First-principles data

FeCoNi<sub>2</sub> (Pmm2), -3% (001) biaxial strain by GGA-PBEsol -> V/N 10.3 Å³/atom
ordered In<sub>0.2</sub>Ga<sub>0.8</sub>P<sub>0.6</sub>As<sub>0.4</sub> (R3m), uniaxial [0001] strain of +1% by GGA-PBE -> average transverse strain -0.179 %